Simulation summary

| crystal | space group | case | functional | remark | result |
|---|---|---|---|---|---|
| 4H-silicon carbide | - | O-N pair (O_C–N_C), most stable configuration of each charge state | hybrid DFT (HSE06) | not checked against measurements | change in defect formation energy at -1.5% volumetric strain under hydrostatic deformation, charge state -1, Fermi level at the VBM 100 meV; change in defect formation energy at +1.5% volumetric strain under hydrostatic deformation, charge state -1, Fermi level at the VBM -105 meV; formation energy at -2% (001) biaxial strain relative to the unstrained crystal, charge state -1, Fermi level at the valence band maximum 301 meV; formation energy at +2% (001) biaxial strain relative to the unstrained crystal, charge state -1, Fermi level at the valence band maximum -757 meV; ΔE_form (-1% strain, uniaxial stress ∥ [100], q = -1, E_F at VBM, most stable orientation) -26 meV; ΔE_form (+1% strain, uniaxial stress ∥ [100], q = -1, E_F at VBM, most stable orientation) -209 meV |
| monoclinic zirconium dioxide | - | Zr self-interstitial, most stable configuration of each charge state | hybrid DFT (HSE06) | the supercell may bias an open shell's anisotropy; not checked against measurements | change in defect formation energy at -1.5% volumetric strain under hydrostatic deformation, charge state +3, Fermi level at the VBM 340 meV; change in defect formation energy at +1.5% volumetric strain under hydrostatic deformation, charge state +3, Fermi level at the VBM -399 meV; formation energy at -2% (001) biaxial strain relative to the unstrained crystal, charge state +3, Fermi level at the valence band maximum 257 meV; formation energy at +2% (001) biaxial strain relative to the unstrained crystal, charge state +3, Fermi level at the valence band maximum -460 meV; strain-induced shift in formation energy for charge state q = +3 with E_F at the valence band maximum, uniaxial stress along [100], ε = -1% 27 meV; strain-induced shift in formation energy for charge state q = +3 with E_F at the valence band maximum, uniaxial stress along [100], ε = +1% -40 meV |
| zinc-blende GaP | F-43m | vacancy of P next to interstitial H, in its lowest form at each charge | hybrid DFT (HSE06) | not checked against measurements | change in defect formation energy at -1.5% volumetric strain under hydrostatic deformation, charge state -1, Fermi level at the VBM -99 meV; change in defect formation energy at +1.5% volumetric strain under hydrostatic deformation, charge state -1, Fermi level at the VBM 78 meV; E_f(ε) − E_f(0) for charge state q = -1 with E_F at the VBM, biaxial strain ε = -2% in the (001) plane, most favorable orientation -511 meV; E_f(ε) − E_f(0) for charge state q = -1 with E_F at the VBM, biaxial strain ε = +2% in the (001) plane, most favorable orientation -153 meV; ΔE_form (-1% strain, uniaxial stress ∥ [110], q = -1, E_F at VBM, most stable orientation) -227 meV; ΔE_form (+1% strain, uniaxial stress ∥ [110], q = -1, E_F at VBM, most stable orientation) -54 meV |
| o-hafnia | Pca2_1 | O-Si pair (O_i–Si_Hf), most stable configuration of each charge state | hybrid DFT (HSE06) | not checked against measurements | hydrostatic strain-induced shift in formation energy for charge state q = 0 at ΔV/V = -1.5% 89 meV; hydrostatic strain-induced shift in formation energy for charge state q = 0 at ΔV/V = +1.5% -104 meV; formation energy at -2% (001) biaxial strain relative to the unstrained crystal, q = 0 378 meV; formation energy at +2% (001) biaxial strain relative to the unstrained crystal, q = 0 -486 meV; change in defect formation energy at -1% strain under uniaxial stress along [100], charge state 0 52 meV; change in defect formation energy at +1% strain under uniaxial stress along [100], charge state 0 -73 meV |
| β-gallium(III) oxide | - | C-C pair (C_O–C_O), most stable configuration of each charge state | hybrid DFT (HSE06) | the supercell may bias an open shell's anisotropy; not checked against measurements | change in defect formation energy at -1.5% volumetric strain under hydrostatic deformation, charge state -1, Fermi level at the VBM 142 meV; change in defect formation energy at +1.5% volumetric strain under hydrostatic deformation, charge state -1, Fermi level at the VBM -139 meV; formation energy at -2% (001) biaxial strain relative to the unstrained crystal, charge state -1, Fermi level at the valence band maximum 511 meV; formation energy at +2% (001) biaxial strain relative to the unstrained crystal, charge state -1, Fermi level at the valence band maximum -588 meV; strain-induced shift in formation energy for charge state q = -1 with E_F at the valence band maximum, uniaxial stress along [100], ε = -1% 99 meV; strain-induced shift in formation energy for charge state q = -1 with E_F at the valence band maximum, uniaxial stress along [100], ε = +1% -92 meV |
| alpha-quartz silicon dioxide | P3_221 | F-F pair (F_O–F_O), most stable configuration of each charge state | hybrid DFT (HSE06) | not checked against measurements | hydrostatic strain-induced shift in formation energy for charge state q = 0 at ΔV/V = -1.5% 30 meV; hydrostatic strain-induced shift in formation energy for charge state q = 0 at ΔV/V = +1.5% -24 meV; formation energy at -2% (001) biaxial strain relative to the unstrained crystal, q = 0 49 meV; formation enthalpy change of the defect in charge state 0 with uniaxial loading along [100] to -1% strain, preferred orientation -16 meV; formation enthalpy change of the defect in charge state 0 with uniaxial loading along [100] to +1% strain, preferred orientation -60 meV |
| alpha-Al2O3 | R-3c | interstitial Ni, in its lowest form at each charge | hybrid DFT (HSE06) | the supercell may bias an open shell's anisotropy; not checked against measurements | change in defect formation energy at -1.5% volumetric strain under hydrostatic deformation, charge state +2, Fermi level at the VBM 279 meV; change in defect formation energy at +1.5% volumetric strain under hydrostatic deformation, charge state +2, Fermi level at the VBM -270 meV; formation energy at -2% (001) biaxial strain relative to the unstrained crystal, charge state +2, Fermi level at the valence band maximum 411 meV; formation energy at +2% (001) biaxial strain relative to the unstrained crystal, charge state +2, Fermi level at the valence band maximum 65 meV; ΔE_form (-1% strain, uniaxial stress ∥ [100], q = +2, E_F at VBM, most stable orientation) 72 meV; ΔE_form (+1% strain, uniaxial stress ∥ [100], q = +2, E_F at VBM, most stable orientation) 11 meV |
| magnesia | Fm-3m | Mn dopant on a Mg site, most stable configuration of each charge state | hybrid DFT (HSE06) | the supercell may bias an open shell's anisotropy; not checked against measurements | hydrostatic strain-induced shift in formation energy for charge state q = 0 at ΔV/V = -1.5% 59 meV; hydrostatic strain-induced shift in formation energy for charge state q = 0 at ΔV/V = +1.5% -56 meV; formation energy shift for q = 0 under -2% in-plane biaxial strain on (001), energetically preferred orientation 114 meV; formation energy shift for q = 0 under +2% in-plane biaxial strain on (001), energetically preferred orientation -96 meV; formation enthalpy change of the defect in charge state 0 with uniaxial loading along [110] to -1% strain, preferred orientation 25 meV; formation enthalpy change of the defect in charge state 0 with uniaxial loading along [110] to +1% strain, preferred orientation -25 meV |
| B2 NiAl | Pm-3m | Cd on Ni's site | DFT (PBEsol) | not checked against measurements | change in defect formation energy at -1.5% volumetric strain under hydrostatic deformation 184 meV; change in defect formation energy at +1.5% volumetric strain under hydrostatic deformation -178 meV; change in defect formation energy at -2% biaxial strain in the (001) plane 171 meV; change in defect formation energy at +2% biaxial strain in the (001) plane -167 meV; change in defect formation energy at -1% strain under uniaxial stress along [100] 25 meV; change in defect formation energy at +1% strain under uniaxial stress along [100] -26 meV |
| fcc copper | - | substitutional Ga atom | DFT (PBEsol) | this method missed its lab check | change in defect formation energy at -1.5% volumetric strain under hydrostatic deformation 46 meV; change in defect formation energy at +1.5% volumetric strain under hydrostatic deformation -44 meV; change in defect formation energy at -2% biaxial strain in the (111) plane 68 meV; change in defect formation energy at +2% biaxial strain in the (111) plane -87 meV; change in defect formation energy at -1% strain under uniaxial stress along [100] 2 meV; change in defect formation energy at +1% strain under uniaxial stress along [100] -8 meV |
| wurtzite AlN | P63mc | Si on Al's site next to interstitial N, in its lowest form at each charge | hybrid DFT (HSE06) | not checked against measurements | change in defect formation energy at -1.5% volumetric strain under hydrostatic deformation, charge state +1, Fermi level at the VBM 148 meV; change in defect formation energy at +1.5% volumetric strain under hydrostatic deformation, charge state +1, Fermi level at the VBM -142 meV; formation energy at -2% (001) biaxial strain relative to the unstrained crystal, charge state +1, Fermi level at the valence band maximum 208 meV; formation energy at +2% (001) biaxial strain relative to the unstrained crystal, charge state +1, Fermi level at the valence band maximum -262 meV; ΔE_form (-1% strain, uniaxial stress ∥ [100], q = +1, E_F at VBM, most stable orientation) -56 meV; ΔE_form (+1% strain, uniaxial stress ∥ [100], q = +1, E_F at VBM, most stable orientation) -94 meV |
| diamond-cubic germanium | Fd-3m | substitutional Zr atom, most stable configuration of each charge state | hybrid DFT (HSE06) | - | hydrostatic strain-induced shift in formation energy for charge state q = 0 at ΔV/V = -1.5% 35 meV; hydrostatic strain-induced shift in formation energy for charge state q = 0 at ΔV/V = +1.5% -39 meV; formation energy shift for q = 0 under -2% in-plane biaxial strain on (001), energetically preferred orientation 23 meV; formation energy shift for q = 0 under +2% in-plane biaxial strain on (001), energetically preferred orientation -103 meV; formation enthalpy change of the defect in charge state 0 with uniaxial loading along [110] to -1% strain, preferred orientation -43 meV; formation enthalpy change of the defect in charge state 0 with uniaxial loading along [110] to +1% strain, preferred orientation -70 meV |
| zinc-blende gallium(III) arsenide | - | Cl dopant on an As site, most stable configuration of each charge state | hybrid DFT (HSE06) | - | change in defect formation energy at -1.5% volumetric strain under hydrostatic deformation, charge state +2, Fermi level at the VBM 86 meV; change in defect formation energy at +1.5% volumetric strain under hydrostatic deformation, charge state +2, Fermi level at the VBM -86 meV; E_f(ε) − E_f(0) for charge state q = +2 with E_F at the VBM, biaxial strain ε = -2% in the (001) plane, most favorable orientation 276 meV; E_f(ε) − E_f(0) for charge state q = +2 with E_F at the VBM, biaxial strain ε = +2% in the (001) plane, most favorable orientation 129 meV; ΔE_form (-1% strain, uniaxial stress ∥ [110], q = +2, E_F at VBM, most stable orientation) 147 meV; ΔE_form (+1% strain, uniaxial stress ∥ [110], q = +2, E_F at VBM, most stable orientation) 32 meV |
| hafnon (hafnium orthosilicate) | - | F dopant on an O site, most stable configuration of each charge state | hybrid DFT (HSE06) | not checked against measurements | change in defect formation energy at -1.5% volumetric strain under hydrostatic deformation, charge state +1, Fermi level at the VBM 26 meV; change in defect formation energy at +1.5% volumetric strain under hydrostatic deformation, charge state +1, Fermi level at the VBM -26 meV; formation energy at -2% (001) biaxial strain relative to the unstrained crystal, charge state +1, Fermi level at the valence band maximum 34 meV; formation energy at +2% (001) biaxial strain relative to the unstrained crystal, charge state +1, Fermi level at the valence band maximum -32 meV; ΔE_form (-1% strain, uniaxial stress ∥ [100], q = +1, E_F at VBM, most stable orientation) -22 meV; ΔE_form (+1% strain, uniaxial stress ∥ [100], q = +1, E_F at VBM, most stable orientation) -40 meV |
| rock-salt TaC | Fm-3m | Ga on Ta's site | DFT (PBEsol) | not checked against measurements | change in defect formation energy at -1.5% volumetric strain under hydrostatic deformation -25 meV; change in defect formation energy at +1.5% volumetric strain under hydrostatic deformation 17 meV; change in defect formation energy at -2% biaxial strain in the (001) plane -113 meV; change in defect formation energy at +2% biaxial strain in the (001) plane -9 meV; change in defect formation energy at -1% strain under uniaxial stress along [100] -18 meV; change in defect formation energy at +1% strain under uniaxial stress along [100] 1 meV |
| boron nitride | F-43m | H interstitial, most stable configuration of each charge state | hybrid DFT (HSE06) | a charge isn't stable at this strain; not checked against measurements | hydrostatic strain-induced shift in formation energy for charge state q = 0 at ΔV/V = -1.5% 194 meV; formation energy shift for q = 0 under -2% in-plane biaxial strain on (001), energetically preferred orientation 395 meV |
| diamond cubic Si | Fd-3m | Sb on Si's site, in its lowest form at each charge | hybrid DFT (HSE06) | - | change in defect formation energy at -1.5% volumetric strain under hydrostatic deformation, charge state +1, Fermi level at the VBM 109 meV; change in defect formation energy at +1.5% volumetric strain under hydrostatic deformation, charge state +1, Fermi level at the VBM -105 meV; formation energy at -2% (001) biaxial strain relative to the unstrained crystal, charge state +1, Fermi level at the valence band maximum 277 meV; formation energy at +2% (001) biaxial strain relative to the unstrained crystal, charge state +1, Fermi level at the valence band maximum -10 meV; strain-induced shift in formation energy for charge state q = +1 with E_F at the valence band maximum, uniaxial stress along [110], ε = -1% 116 meV; strain-induced shift in formation energy for charge state q = +1 with E_F at the valence band maximum, uniaxial stress along [110], ε = +1% -3 meV |
| θ-copper dialuminide | - | Cr dopant on a Cu site | DFT (PBEsol) | not checked against measurements | change in defect formation energy at -1.5% volumetric strain under hydrostatic deformation 22 meV; change in defect formation energy at +1.5% volumetric strain under hydrostatic deformation -22 meV; change in defect formation energy at -2% biaxial strain in the (001) plane 107 meV; change in defect formation energy at +2% biaxial strain in the (001) plane -96 meV; change in defect formation energy at -1% strain under uniaxial stress along [100] 16 meV; change in defect formation energy at +1% strain under uniaxial stress along [100] -15 meV |
| CuAu-I ordered InGaAs2 | P-4m2 | vacancy of In next to interstitial H, an ordered alloy, in its lowest form at each charge | hybrid DFT (HSE06) | not checked against measurements | change in defect formation energy at -1.5% volumetric strain under hydrostatic deformation, charge state -1, Fermi level at the VBM -120 meV; change in defect formation energy at +1.5% volumetric strain under hydrostatic deformation, charge state -1, Fermi level at the VBM 100 meV; formation energy at -2% (001) biaxial strain relative to the unstrained crystal, charge state -1, Fermi level at the valence band maximum -422 meV; formation energy at +2% (001) biaxial strain relative to the unstrained crystal, charge state -1, Fermi level at the valence band maximum 276 meV; change in defect formation energy at -1% strain under uniaxial stress along [100] of the tetragonal cell for charge state -1, most favorable orientation, Fermi level at the VBM -168 meV; change in defect formation energy at +1% strain under uniaxial stress along [100] of the tetragonal cell for charge state -1, most favorable orientation, Fermi level at the VBM 18 meV |
| bixbyite In2O3 | Ia-3 | Mg on In's site next to a vacancy of O, in its lowest form at each charge | hybrid DFT (HSE06) | not checked against measurements | change in defect formation energy at -1.5% volumetric strain under hydrostatic deformation, charge state +1, Fermi level at the VBM -36 meV; change in defect formation energy at +1.5% volumetric strain under hydrostatic deformation, charge state +1, Fermi level at the VBM 25 meV; E_f(ε) − E_f(0) for charge state q = +1 with E_F at the VBM, biaxial strain ε = -2% in the (001) plane, most favorable orientation -48 meV; E_f(ε) − E_f(0) for charge state q = +1 with E_F at the VBM, biaxial strain ε = +2% in the (001) plane, most favorable orientation 33 meV; ΔE_form (-1% strain, uniaxial stress ∥ [110], q = +1, E_F at VBM, most stable orientation) -30 meV; ΔE_form (+1% strain, uniaxial stress ∥ [110], q = +1, E_F at VBM, most stable orientation) -17 meV |
| tantalum metal | Im-3m | lattice vacancy | DFT (PBEsol) | this method missed its lab check | change in defect formation energy at -1.5% volumetric strain under hydrostatic deformation -157 meV; change in defect formation energy at +1.5% volumetric strain under hydrostatic deformation 144 meV; change in defect formation energy at -2% biaxial strain in the (110) plane -293 meV; change in defect formation energy at +2% biaxial strain in the (110) plane 92 meV; change in defect formation energy at -1% strain under uniaxial stress along [100] -31 meV; change in defect formation energy at +1% strain under uniaxial stress along [100] 22 meV |
| nickel | Fm-3m | substitutional Hf atom | RPBE | this method missed its lab check | change in defect formation energy at -1.5% volumetric strain under hydrostatic deformation 161 meV; change in defect formation energy at +1.5% volumetric strain under hydrostatic deformation -154 meV; change in defect formation energy at -2% biaxial strain in the (111) plane 316 meV; change in defect formation energy at +2% biaxial strain in the (111) plane -282 meV; change in defect formation energy at -1% strain under uniaxial stress along [100] 30 meV; change in defect formation energy at +1% strain under uniaxial stress along [100] -30 meV |
| rock-salt TiN | Fm-3m | Si on Ti's site | DFT (PBEsol) | not checked against measurements | change in defect formation energy at -1.5% volumetric strain under hydrostatic deformation -71 meV; change in defect formation energy at +1.5% volumetric strain under hydrostatic deformation 64 meV; change in defect formation energy at -2% biaxial strain in the (001) plane -187 meV; change in defect formation energy at +2% biaxial strain in the (001) plane 105 meV; change in defect formation energy at -1% strain under uniaxial stress along [100] -35 meV; change in defect formation energy at +1% strain under uniaxial stress along [100] 25 meV |
| IGZO | P2/m | vacancy-Ga pair (V_Zn–Ga_Zn), cation-ordered structure, lowest-energy configuration for each charge state | hybrid DFT (HSE06) | not checked against measurements | change in defect formation energy at -1.5% volumetric strain under hydrostatic deformation, charge state -1, Fermi level at the VBM -64 meV; change in defect formation energy at +1.5% volumetric strain under hydrostatic deformation, charge state -1, Fermi level at the VBM 44 meV; formation energy at -2% (001) biaxial strain relative to the unstrained crystal, charge state -1, Fermi level at the valence band maximum 56 meV; formation energy at +2% (001) biaxial strain relative to the unstrained crystal, charge state -1, Fermi level at the valence band maximum -105 meV; strain-induced shift in formation energy for charge state q = -1 with E_F at the valence band maximum, uniaxial stress along [100], ε = -1% 6 meV; strain-induced shift in formation energy for charge state q = -1 with E_F at the valence band maximum, uniaxial stress along [100], ε = +1% -9 meV |
| wurtzite gallium(III) nitride | - | F-As pair (F_N–As_N), most stable configuration of each charge state | hybrid DFT (HSE06) | not checked against measurements | hydrostatic strain-induced shift in formation energy for charge state q = 0 at ΔV/V = -1.5% 425 meV; hydrostatic strain-induced shift in formation energy for charge state q = 0 at ΔV/V = +1.5% -417 meV; formation energy at -2% (001) biaxial strain relative to the unstrained crystal, q = 0 669 meV; formation energy at +2% (001) biaxial strain relative to the unstrained crystal, q = 0 -724 meV; formation enthalpy change of the defect in charge state 0 with uniaxial loading along [100] to -1% strain, preferred orientation 12 meV; formation enthalpy change of the defect in charge state 0 with uniaxial loading along [100] to +1% strain, preferred orientation -194 meV |
| rutile stannic oxide | P4_2/mnm | O self-interstitial, most stable configuration of each charge state | hybrid DFT (HSE06) | the supercell may bias an open shell's anisotropy; not checked against measurements | change in defect formation energy at -1.5% volumetric strain under hydrostatic deformation, charge state +1, Fermi level at the VBM 171 meV; change in defect formation energy at +1.5% volumetric strain under hydrostatic deformation, charge state +1, Fermi level at the VBM -173 meV; formation energy at -2% (001) biaxial strain relative to the unstrained crystal, charge state +1, Fermi level at the valence band maximum 242 meV; formation energy at +2% (001) biaxial strain relative to the unstrained crystal, charge state +1, Fermi level at the valence band maximum -258 meV; ΔE_form (-1% strain, uniaxial stress ∥ [100], q = +1, E_F at VBM, most stable orientation) 20 meV; ΔE_form (+1% strain, uniaxial stress ∥ [100], q = +1, E_F at VBM, most stable orientation) -33 meV |
| zinc-blende Si0.5Ge0.5 | - | Co interstitial, chemically ordered alloy, most stable configuration at every charge state | hybrid DFT (HSE06) | the spin is unsure; not checked against measurements | hydrostatic strain-induced shift in formation energy for charge state q = 0 at ΔV/V = -1.5% 43 meV; hydrostatic strain-induced shift in formation energy for charge state q = 0 at ΔV/V = +1.5% -42 meV; change in defect formation energy at -1% strain under uniaxial stress along [110], charge state 0 12 meV; change in defect formation energy at +1% strain under uniaxial stress along [110], charge state 0 -27 meV |
| cubic indium(III) phosphide | F-43m | vacancy-vacancy pair (V_P–V_In), most stable configuration of each charge state | hybrid DFT (HSE06) | - | change in defect formation energy at -1.5% volumetric strain under hydrostatic deformation, charge state -2, Fermi level at the VBM -217 meV; change in defect formation energy at +1.5% volumetric strain under hydrostatic deformation, charge state -2, Fermi level at the VBM 174 meV; E_f(ε) − E_f(0) for charge state q = -2 with E_F at the VBM, biaxial strain ε = -2% in the (001) plane, most favorable orientation -564 meV; E_f(ε) − E_f(0) for charge state q = -2 with E_F at the VBM, biaxial strain ε = +2% in the (001) plane, most favorable orientation -130 meV; ΔE_form (-1% strain, uniaxial stress ∥ [110], q = -2, E_F at VBM, most stable orientation) -239 meV; ΔE_form (+1% strain, uniaxial stress ∥ [110], q = -2, E_F at VBM, most stable orientation) -30 meV |
| rock-salt titanium monocarbide | - | Ga dopant on a Ti site | DFT (PBEsol) | not checked against measurements | change in defect formation energy at -1.5% volumetric strain under hydrostatic deformation 37 meV; change in defect formation energy at +1.5% volumetric strain under hydrostatic deformation -38 meV; change in defect formation energy at -2% biaxial strain in the (001) plane 48 meV; change in defect formation energy at +2% biaxial strain in the (001) plane -109 meV; change in defect formation energy at -1% strain under uniaxial stress along [100] 11 meV; change in defect formation energy at +1% strain under uniaxial stress along [100] -20 meV |
| B2 ruthenium aluminide | Pm-3m | Fe dopant on an Al site | DFT (PBEsol) | not checked against measurements | change in defect formation energy at -1.5% volumetric strain under hydrostatic deformation -34 meV; change in defect formation energy at +1.5% volumetric strain under hydrostatic deformation 34 meV; change in defect formation energy at -2% biaxial strain in the (001) plane -50 meV; change in defect formation energy at +2% biaxial strain in the (001) plane 49 meV; change in defect formation energy at -1% strain under uniaxial stress along [100] -8 meV; change in defect formation energy at +1% strain under uniaxial stress along [100] 8 meV |
| Co | Fm-3m | Ni on Co's site | RPBE | this method missed its lab check | change in defect formation energy at -1.5% volumetric strain under hydrostatic deformation -2 meV; change in defect formation energy at +1.5% volumetric strain under hydrostatic deformation 2 meV; change in defect formation energy at -2% biaxial strain in the (111) plane -4 meV; change in defect formation energy at +2% biaxial strain in the (111) plane 4 meV; change in defect formation energy at -1% strain under uniaxial stress along [100] -1 meV; change in defect formation energy at +1% strain under uniaxial stress along [100] 0 meV |
| cubic diamond (carbon) | - | B interstitial, most stable configuration of each charge state | hybrid DFT (HSE06) | - | change in defect formation energy at -1.5% volumetric strain under hydrostatic deformation, charge state +1, Fermi level at the VBM 482 meV; change in defect formation energy at +1.5% volumetric strain under hydrostatic deformation, charge state +1, Fermi level at the VBM -471 meV; E_f(ε) − E_f(0) for charge state q = +1 with E_F at the VBM, biaxial strain ε = -2% in the (001) plane, most favorable orientation 810 meV; E_f(ε) − E_f(0) for charge state q = +1 with E_F at the VBM, biaxial strain ε = +2% in the (001) plane, most favorable orientation -1086 meV; ΔE_form (-1% strain, uniaxial stress ∥ [110], q = +1, E_F at VBM, most stable orientation) 162 meV; ΔE_form (+1% strain, uniaxial stress ∥ [110], q = +1, E_F at VBM, most stable orientation) -292 meV |